First-principles data

Calculations on P3Tc2 (C2/m) with r2SCAN yield an E_f of -0.60 eV atom⁻¹. With r2SCAN+rVV10, we obtain for MgSb2Se4 (Fd-3m) an E_f of -0.53 eV atom⁻¹. Calculations on AcTe (Pm-3m) with r2SCAN+rVV10 yield an E_f of -1.67 eV atom⁻¹. Calculations on B2LaTc3 (P6/mmm) with PBE yield an E_f of -0.16 eV atom⁻¹. With r2SCAN+rVV10, we obtain for PbMgO3 (R-3) an E_f of -1.83 eV atom⁻¹. With r2SCAN, we obtain for Mn4Ni5Sb4 (P-43m) an E_f of -0.31 eV atom⁻¹. With r2SCAN, we obtain for AuCs (Fm-3m) an E_f of -0.30 eV atom⁻¹. With r2SCAN+U, we obtain for LiLa2FeO6 (R-3) an E_f of -2.76 eV atom⁻¹. Calculations on LaTh2 (P6/mmm) with PBE yield an E_f of 0.17 eV atom⁻¹. With r2SCAN+rVV10, we obtain for BBa2Br2Ir2 (I4/mmm) an E_f of -1.19 eV atom⁻¹. Calculations on BaLa3 (Pm-3m) with PBE yield an E_f of 0.15 eV atom⁻¹. Calculations on AcAsO3 (P21/m) with r2SCAN yield an E_f of -2.71 eV atom⁻¹. With PBE, we obtain for Ba2Ir (Fm-3m) an E_f of -0.13 eV atom⁻¹. With r2SCAN, we obtain for P2Re (C2/m) an E_f of -0.25 eV atom⁻¹. With r2SCAN, we obtain for AcGa2Pd2 (I4/mmm) an E_f of -0.82 eV atom⁻¹. With r2SCAN, we obtain for CdF8Nd8S9 (I4/mmm) an E_f of -3.14 eV atom⁻¹. With r2SCAN+rVV10, we obtain for NaYTiO4 (P-421m) an E_f of -3.31 eV atom⁻¹. Calculations on F3SnTl (R-3) with optB86b-vdW yield an E_f of -2.09 eV atom⁻¹. With r2SCAN, we obtain for GePRh (P21/c) an E_f of -0.51 eV atom⁻¹. With r2SCAN+rVV10, we obtain for Zr3S4 (I4/mmm) an E_f of -1.82 eV atom⁻¹. Calculations on ThNI (P4/nmm) with rev-vdW-DF2 yield an E_f of -1.87 eV atom⁻¹. Calculations on F6TiTl2 (P-3m1) with PBE0 yield an E_f of -2.90 eV atom⁻¹. Calculations on F7HfSc (P42mc) with r2SCAN yield an E_f of -4.10 eV atom⁻¹. Calculations on As4Cu5Mg3 (Pm) with PBE yield an E_f of -0.25 eV atom⁻¹. Calculations on CuK2P (Cmcm) with r2SCAN+rVV10 yield an E_f of -0.43 eV atom⁻¹. Calculations on NiAs-type BiPt (P63/mmc) with r2SCAN yield an E_f of -0.28 eV atom⁻¹. With rev-vdW-DF2, we obtain for PS2Sc2Tl (P-3m1) an E_f of -1.50 eV atom⁻¹. With r2SCAN, we obtain for Cu4Si4Sm3 (Immm) an E_f of -0.64 eV atom⁻¹. Calculations on Cd(IO3)2 (C2/c) with r2SCAN+rVV10 yield an E_f of -0.62 eV atom⁻¹. Calculations on NNa3O4 (R3c) with r2SCAN yield an E_f of -1.12 eV atom⁻¹. Calculations on LaNaO2 (I41/amd) with r2SCAN yield an E_f of -2.91 eV atom⁻¹. With r2SCAN+rVV10, we obtain for MgH2F4 (P21/c) an E_f of -2.60 eV atom⁻¹.